Calculated properties

Task: estimate the TASK on r²SCAN geometries result for the prismatic stacking fault on (11-20) in GaAs [P63mc] (with a shift of 1/2[1-101], repeated every 30 Å) (remark: not checked against measurements; a shift away from the gap comes only from the repetition).
Answer: calculated decrease in band gap 0.037 eV, valence band maximum relative to that of the perfect crystal 0.044 eV and ΔE$_{c}$ relative to the perfect crystal (positive = higher in energy) 0.006 eV

Q: What does HSE06 on r²SCAN geometries give for the I3 (T2) stacking fault on (0001) in GaN [P6$_{3}$mc] (repeated every 52 Å) (remark: may be wrong, to judge by measurements)?
A: The calculated decrease in band gap is 0.069 eV, the valence band maximum relative to that of the perfect crystal is 0.035 eV and the ΔE$_{c}$ relative to the perfect crystal (positive = higher in energy) is -0.034 eV.